| Formula | Symmetry | Theory | Remark | Effective mass of electrons [m_e] |
|---|---|---|---|---|
| LiCu3TiSe4 | P-43m | PBEsol | - | 1.33 |
| Ba3Sr3As2PBr3 | Cm | r2SCAN | doubtful | 0.47 |
| SnZrI5Cl | P1 | r2SCAN | - | 0.50 |
| TlClBr2 | P1 | SOGGA11 | doubtful | 0.66 |
| RbZnGaBr6 | P312 | HSE06 | - | 0.59 |
| ordered InGaTe0.5Se2.5 | Cm | PBEsol+D3(BJ) | - | 0.10 |
| ScNbO4 (scandium niobate) | C2/m | r2SCAN+D3(BJ)-ATM | - | 1.03 |
| ScInO2 | P6_3/mmc | HSE06 | - | 0.21 |
| ScAs3Se6 | R3m | r2SCAN+D3(BJ) | - | 0.19 |
| GaScInN3 | Imm2 | mBEEF | - | 0.16 |
| ordered AlAs0.4Sb0.6 | R3m | r2SCAN | - | 0.19 |
| RbCsMgBr3Cl | Imm2 | PBEsol | - | 0.36 |
| TlGaO2Cl2 | C2/c | r2SCAN+D4 | - | 0.31 |
| SiGe5 | P6_3mc | r2SCAN | doubtful | 0.12 |
| ordered InP0.6As0.4 | Imm2 | r2SCAN | - | 0.05 |
| CaBiTe3 | C2/m | LDA | doubtful: the gap is so narrow that the bands may be inverted | 0.40 |
| KRbAg2ZrTe4 | P2 | SG4 | - | 0.52 |
| InGa3Al2P4As2 | Cm | vdW-DF3-opt1 | - | 0.09 |
| Ba2Sr2Bi2O | I4/mmm | r2SCAN | - | 0.25 |
| Mg2ZrS2O2 | Cm | LDA | doubtful | 1.55 |
| Ba3Lu4O9 | R32 | TASK | - | 2.28 |
| NaLiBe2Bi2 | P-3m1 | r2SCAN | - | 0.29 |
| CaMgHgF6 | Imm2 | HSE06 | - | 0.61 |
| LiY2AuO2Te2 | P-4m2 | r2SCAN | - | 0.77 |
| MgCd2PbSSe3 | Pm | r2SCAN | - | 0.25 |
| ordered Na2Se0.75S0.25 | Pm-3m | mBJ | - | 0.39 |
| Rb2Ca2H4ClF | I4/mmm | r2SCAN | - | 0.54 |
| ordered Cs0.5Rb0.5ZnI3 | Cm | LDA | doubtful: it relaxed to a cell whose proportions differ from the given one's by over 8% | 0.27 |
| ordered Sn0.2Ge0.4Si0.4 | Cm | HSE06 | - | 0.23 |
| CsRb3AuBr3 | Amm2 | BEEF-vdW | - | 0.65 |
| K2NaSbO4 | I-4 | r2SCAN | - | 0.48 |
| BiSeI (bismuth selenoiodide) | C2/m | r2SCAN+D4 | - | 0.23 |